DFT results

## Cs$_5$Rb$_2$OCl (Cmc2$_1$)
r2SCAN+rVV10 results
Cl 3p orbital occupancy per atom: 5.8
occupied Cl 3p band centre relative to E$_F$: -5.13 eV

## Sr$_2$CaGe$_2$N$_2$ (P2$_1$/m)
r2SCAN meta-GGA results
Ge 4s orbital occupancy per atom: 1.5
occupied Ge 4s band centre relative to E$_F$: -8.02 eV
Ge 4p orbital occupancy per atom: 2.8
occupied Ge 4p band centre relative to E$_F$: -2.54 eV
N 2p orbital occupancy per atom: 4.6
occupied N 2p band centre relative to E$_F$: -2.62 eV